Computed values

RuO2 (space group P42/mnm), dilute Pd solute
functional: r2SCAN
remark: it replaces Ru
heat of solution at saturation: 0.54 eV
change of volume: 0.9 Å³ per solute atom
solute moment: 0.1 μB

MnAl6 (space group Cmcm), dilute Ir impurity
functional: r2SCAN
remark: it replaces Mn
heat of solution at saturation: 0.04 eV
change of volume: -0.6 Å³ per solute atom

delta-TaN (space group Fm-3m), dilute In solute
functional: r2SCAN
remark: it replaces Ta
heat of solution at saturation: 1.62 eV
change of volume: 9.0 Å³ per solute atom

BaAg2Sn2 (space group I4/mmm), dilute Sc impurity
functional: r2SCAN
remark: it replaces Ag
heat of solution at saturation: 0.62 eV
change of volume: 8.9 Å³ per solute atom

tetragonal yttrium dicarbide (space group I4/mmm), dilute Al impurity
functional: r2SCAN
remark: it replaces C
heat of solution at saturation: 2.64 eV
change of volume: 8.4 Å³ per solute atom
strongest binding with a neighbouring vacancy: 0.24 eV

β-tantalum heminitride, dilute Ru impurity
functional: r2SCAN
remark: it replaces Ta
heat of solution at saturation: 2.33 eV
change of volume: -2.2 Å³ per solute atom

D019 Mn3Ge, dilute Ba impurity
functional: r2SCAN
remark: it replaces Mn
heat of solution at saturation: 5.76 eV
change of volume: 44.7 Å³ per solute atom

CdI2-type titanium(IV) telluride, dilute Si impurity
functional: r2SCAN+rVV10
remark: it replaces Ti
heat of solution at saturation: 0.70 eV
change of volume: 5.9 Å³ per solute atom

ThSi2-type yttrium disilicide (space group I4_1/amd), dilute Pt impurity
functional: r2SCAN
remark: it replaces Si
heat of solution at saturation: -0.75 eV
change of volume: -1.6 Å³ per solute atom
strongest binding with a neighbouring vacancy: -1.00 eV

orthorhombic tungsten semicarbide, dilute F substitutional on C
functional: r2SCAN
heat of solution at saturation: 5.51 eV
change of volume: 6.0 Å³ per solute atom

TiBi2 (space group Fddd), dilute Sn impurity
functional: r2SCAN
remark: it replaces Bi
heat of solution at saturation: 0.06 eV
change of volume: -4.1 Å³ per solute atom

1T-hafnium(IV) telluride (space group P-3m1), dilute Mg impurity
functional: r2SCAN+rVV10
remark: it replaces Hf
heat of solution at saturation: 0.76 eV
change of volume: -1.6 Å³ per solute atom